At the transition-state theory on r2SCAN+rVV10 level, MoCl5 adsorbed on a full inhibitor layer of octylphosphonic acid (bound by OctPO3H2 → PC8H18O3* + ½ H2; 5.0 per nm²) on bare (100) face of TiN (lateral cell area 1.78 nm², under 10 Pa of gas) (remark: not checked against measurements; the adsorbed precursor is ionized, so this holds only at about one per cell; with estimated vibrations) shows a log₁₀ of the equilibrium fractional surface coverage of the undissociated molecule at 400 °C, reactions excluded of -4.5.
At the transition-state theory on r2SCAN+rVV10 level, (1-ethyl-1,4-cyclohexadiene)(ethylbenzene)ruthenium adsorbed on clean a-HfO2 surface (1.19 nm² supercell) (remark: one patch of a glass that a learned potential made) shows an Arrhenius E_des for intact molecular desorption at 250 °C of 1.63 eV, a base-10 logarithm of the Arrhenius A factor for non-dissociative desorption in s⁻¹ at 250 °C of 18.6, a log10 of the first-order rate constant for molecular desorption in s⁻¹ at 150 °C of -0.9, a log10 of the first-order rate constant for molecular desorption in s⁻¹ at 250 °C of 2.9, a log10 of the first-order rate constant for molecular desorption in s⁻¹ at 350 °C of 5.4 and a log10 of the first-order rate constant for molecular desorption in s⁻¹ at 450 °C of 7.2.